First-principles data

cubic NZr [Fm-3m, cubic], vacancy-mediated Sb diffusion, Zr-site species + V_Zr pair, chemical-potential range cut off by elemental precipitation or spontaneous vacancies, stability against other compounds not imposed | optB86b-vdW on r2SCAN geometries (remark: the same calculation in r2SCAN missed its lab check; diffusion in real samples may be far faster) | E_a for diffusion, equilibrium c_v, Zr-rich: 6.65 eV | E_a for diffusion, equilibrium c_v, N-rich: 3.83 eV
tetragonal Al3Ru2 [I4/mmm, tetragonal], vacancy-mediated Co diffusion, Al-site species + V_Al pair, chemical-potential range cut off by elemental precipitation or spontaneous vacancies, stability against other compounds not imposed | PBEsol on r2SCAN geometries (remark: the same calculation in r2SCAN missed its lab check; an upper bound; diffusion in real samples may be far faster) | E_a for diffusion, equilibrium c_v, Ru-rich: 2.77 eV | E_a for diffusion, equilibrium c_v, Al-rich: 3.89 eV